Computed values

We ran MACE-MPA-0 (machine-learned potential) on gallium tantalate (P3121, trigonal) and found that its lowest optical-branch frequency at the BZ center (negative for an imaginary mode) is 17.55 cm⁻¹. We ran DFT (r2SCAN) on AuLa (Cmcm, orthorhombic) and found that its lowest optical-branch frequency at the BZ center (negative for an imaginary mode) is 60.21 cm⁻¹. We ran optB88-vdW on InAlAs2 (P-3m1) and found that its lowest optical-branch frequency at the BZ center (negative for an imaginary mode) is 76.60 cm⁻¹. We ran DFT (LDA) on SrBaH4 (P4/mmm, tetragonal) and found that its lowest optical-branch frequency at the BZ center (negative for an imaginary mode) is 95.25 cm⁻¹. We ran PET-MAD-S 1.6 (machine-learned potential) on Pt2YKSb2 (Pmm2, orthorhombic) and found that its lowest optical-branch frequency at the BZ center (negative for an imaginary mode) is 33.85 cm⁻¹. We ran DFT (PBEsol) on Sn2HfTiO6 (I4mm) (on the lattice of Pb2HfTiO6) and found that its lowest optical-branch frequency at the BZ center (negative for an imaginary mode) is -92.39 cm⁻¹, its one-third of the trace of the high-frequency dielectric tensor is 7.149 and its zero-frequency electronic refractive index (directional average) is 2.674. When cubic lithium bismuthide (+1.2% biaxial strain in the (001) plane) is calculated with PBE+D3(BJ), the lowest optical-branch frequency at the BZ center (negative for an imaginary mode) is 180.5 cm⁻¹. When Na3H6AsO7 (R3, rhombohedral) is calculated with MACE-MPA-0 (machine-learned potential), the lowest optical-branch frequency at the BZ center (negative for an imaginary mode) is 112.4 cm⁻¹. When YNaAsBr (P4/mmm, tetragonal) (-3% biaxial strain in the (001) plane) is calculated with optB88-vdW, the lowest optical-branch frequency at the BZ center (negative for an imaginary mode) is 62.50 cm⁻¹. We ran PET-OMat-S (machine-learned potential) on Al2AgCo (P4/mmm, tetragonal) (-1% biaxial strain in the (001) plane) and found that its lowest optical-branch frequency at the BZ center (negative for an imaginary mode) is 79.69 cm⁻¹. We ran DFT (PBE) on a 2D slab of TaFeSe4 (+1.2% uniaxial strain along a shortest lattice vector) and found that its lowest optical-branch frequency at the BZ center (negative for an imaginary mode) is 103.9 cm⁻¹. We ran PET-OMAD-S (machine-learned potential) on Ga2CaP2 (P63/mmc, hexagonal) (at 3 GPa) and found that its lowest optical-branch frequency at the BZ center (negative for an imaginary mode) is 55.79 cm⁻¹. When Mg2Cd (Fm-3m) is calculated with DFT (PBEsol), the lowest optical-branch frequency at the BZ center (negative for an imaginary mode) is 175.6 cm⁻¹. We ran DFT (r2SCAN) on K2NaAlF6 (Fm-3m) (-2% biaxial strain in the (111) plane) and found that its lowest optical-branch frequency at the BZ center (negative for an imaginary mode) is 58.91 cm⁻¹, its one-third of the trace of the high-frequency dielectric tensor is 1.962, its zero-frequency electronic refractive index (directional average) is 1.401 and its Δn (ne − no) is 0.000. In the lab, unstrained K2NaAlF6 (elpasolite, Fm-3m) shows a refractive index of 1.376 (at 589 nm). When a 2D slab of cadmium(II) chloride (+0.8% biaxial strain in its plane) is calculated with DFT (PBEsol), the lowest optical-branch frequency at the BZ center (negative for an imaginary mode) is 125.7 cm⁻¹. We ran PET-MAD-S 1.6 (machine-learned potential) on CdAgMg2 (Fm-3m, cubic) (at 2 GPa) and found that its lowest optical-branch frequency at the BZ center (negative for an imaginary mode) is 88.06 cm⁻¹. We ran PET-MAD-S 1.6 (machine-learned potential) on Al2GaH9 (P-3m1, trigonal) and found that its lowest optical-branch frequency at the BZ center (negative for an imaginary mode) is 204.4 cm⁻¹. When InSbSe2Te (R3m, rhombohedral) is calculated with PET-OMat-S+D3(BJ) (machine-learned potential), the lowest optical-branch frequency at the BZ center (negative for an imaginary mode) is 43.95 cm⁻¹. When trititanium aluminide (P63/mmc, hexagonal) (+3.6% shear strain between [0001] and [1-100]) is calculated with DFT (PBEsol), the lowest optical-branch frequency at the BZ center (negative for an imaginary mode) is 141.4 cm⁻¹. We ran EAM (force field) on L12 NiPt3 (remark: not the ground state) and found that its lowest optical-branch frequency at the BZ center (negative for an imaginary mode) is 105.8 cm⁻¹. We ran DFT (PBE) on Pt2Si3 (P63/mmc, hexagonal) (+1.6% biaxial strain in the (0001) plane) and found that its lowest optical-branch frequency at the BZ center (negative for an imaginary mode) is -32.52 cm⁻¹. When scandium aluminate (R3c, rhombohedral) (-2.4% uniaxial strain along [0001]) is calculated with DFT (PBEsol), the lowest optical-branch frequency at the BZ center (negative for an imaginary mode) is 236.6 cm⁻¹, the one-third of the trace of the high-frequency dielectric tensor is 4.289, the zero-frequency electronic refractive index (directional average) is 2.071 and the Δn (ne − no) is -0.079. When WNbS3Se (P3m1, trigonal) is calculated with GFN1-xTB (tight binding), the lowest optical-branch frequency at the BZ center (negative for an imaginary mode) is 15.50 cm⁻¹. When AlBN2 (P3m1, trigonal) is calculated with DFT (PBE), the lowest optical-branch frequency at the BZ center (negative for an imaginary mode) is 304.7 cm⁻¹.